Crystal	Symmetry	System	Functional	Remark	Result
amorphous In-Ga-Zn oxide (In:Ga:Zn = 1:3:6)	-	O atom (bonded to 1 In, 1 Ga and 2 Zn; to 1 In, 1 Ga and 1 Zn without the defect; 3.36 Å from the defect) at interstitial H (charge -1; as H on metal; nearest metals Zn at 1.7 Å, Ga at 1.9 Å, Ga at 2.8 Å, In at 2.8 Å and Zn at 2.9 Å)	r2SCAN	such values missed their lab check; a learned potential made the glass; usually not the lowest form at this charge	quadrupole coupling C_Q of ¹⁷O 3.33 MHz; field-gradient asymmetry η 0.46
O vacancy holding one H in amorphous In-W oxide (In:W = 14:1)	-	site-averaged, EF at the CBM, relative to ½O₂ and ½H₂	DD-PBE0	a learned potential made the glass; not checked against measurements; single trapped electrons weren't searched, and may be lower in hybrids	formation energy (charge +1) 2.91 eV
Ti₃AlC–monoclinic HfO₂–Ti₃AlC junction with all three layers (001)-oriented	-	Al atom (bonded to 1 O at 1.86 Å and 6 Ti at 2.73 to 3.18 Å; 2.8 Å from the defect's centre; in the electrode's outer plane) at Si on Ti's site (in the electrode's outer plane) in a stack	r2SCAN	one small model of the interface; atoms move off their sites; the stack's own moments are left out	Bader charge of Al (ground state) 0.04 e
MoO₂Cl₂ on unpassivated Ge(111) (2×2) with adatoms and rest atoms	-	adsorbed as the whole molecule, 0.60 per square nanometre	HSE06-D3//r2SCAN+rVV10	the same calculation in r2SCAN+rVV10 missed its lab check; partly dissociated, with a bond stretched by over 18%; a bond of the surface opens	adsorption energy (negative if bound) -2.02 eV
wurtzite AlN	P6₃mc, hexagonal	germanium–magnesium defect pair (Ge_Al–Mg_Al), charge +1, spin 1/2, about Cs symmetry, nucleus: Mg with 4 N at 1.99 to 2.20 Å, part of the defect, 2.2 Å from the atom with the most spin	HSE06	-	quadrupole coupling eQVzz/h of ²⁵Mg 20.7 MHz; field-gradient asymmetry η 0.24; net spin on the atom (in its Voronoi cell) 0.028 electrons; net s spin on the atom (in its PAW sphere) -0.003 electrons; net p spin on the atom (in its PAW sphere) 0.008 electrons; net d spin on the atom (in its PAW sphere) 0.005 electrons
rhombohedral perovskite LaAlO₃	-	hafnium–nitrogen defect pair (Hf_Al–N_O), charge state 0	r2SCAN	-	Bader charge of O (mean over 4 atoms 2.3 Å from the defect's centre) -1.46 e; Bader charge of La (one atom 2.8 Å from the defect's centre) 2.10 e; Bader charge of Al (one atom 2.8 Å from the defect's centre) 2.50 e; Bader charge of La (mean over 2 atoms 2.9 Å from the defect's centre) 2.12 e; Bader charge of La (one atom 3.0 Å from the defect's centre) 2.13 e; Bader charge of O (one atom 3.1 Å from the defect's centre) -1.47 e
bixbyite In₂O₃	Ia3̄, cubic	nitrogen–titanium defect pair (N_O–Ti_In), charge +2, on the In site with 6 O at 2.13 to 2.23 Å, atom: Ti with 1 N at 1.93 Å and 5 O at 1.98 to 2.06 Å, part of the defect	r2SCAN	-	Bader charge of Ti (ground state) 2.20 e
hydroxylated α-Al₂O₃(0001) with 15.3 bridging OH per nm²	-	reaction O-H* + Zr(MeCp)2Me(OMe) → O-Zr(MeCp)2(OMe)* + CH4 (first ligand exchange), simulation cell of area 1.37 nm²	r2SCAN+rVV10	this method missed its lab check on barriers; a higher saddle may lie on the way; a lower path may exist; crowded by its periodic images	activation barrier (from the adsorbed state) 1.62 eV; transition-state energy (relative to the separated reactants) 0.61 eV; reverse barrier (from the adsorbed products) 2.66 eV; overall barrier (largest rise from any state to a later one, desorption included) 1.62 eV
bismuth in fcc copper at the (111)/(1̄1̄5)[11̄0] asymmetric tilt boundary (Σ = 9)	-	most favorable segregation site, 1 solute per 1.00 nm²	r2SCAN	-	shortest Bi-Cu distance from the solute 2.62 Å; Bader charge of the Bi solute 0.12 e; Voronoi volume of the Bi solute 14.7 Å³
isolated slab of 6 cation layers cleaved from bulk rutile TiO₂ (P42/mnm) along the (110) plane	-	p(2×1), clean surfaces, 2 Gd on Ti sites plus 1 O vacancy per 38 Å², dopants one cation layer below the surface	r2SCAN+rVV10	not checked against measurements; the k-mesh can miss a band edge; 4f levels left out	ionisation energy (face near the dopants) 7.96 eV; ionisation energy (far face) 7.69 eV; electron affinity (face near the dopants) 5.55 eV; electron affinity (far face) 5.28 eV; computed band gap (counting any surface states) 2.41 eV
ordinary bond between two Ge atoms near the GeO₂/Ge(001) boundary in model 2	-	0.0 Å into the Ge from interface 1, total charge +1, reaction: Ge-H-Ge → Ge-Ge + H on a nearby anion	r2SCAN + transition-state theory with a kT/h prefactor	one path at one site in one model; not checked against measurements	log10 of the zero-point-corrected forward rate per second (at 125 °C) -2.7; log10 of the zero-point-corrected forward rate per second (at 400 °C) 3.9
baddeleyite-type HfO₂	-	scandium–tantalum defect pair (Sc_Hf–Ta_Hf), charge -1, spin 1/2, about C1 symmetry, nucleus: Ta with 7 O at 2.01 to 2.24 Å, part of the defect and with the most spin	PBEsol on HSE06 geometries	-	net spin on the atom (in its Voronoi cell) 0.546 electrons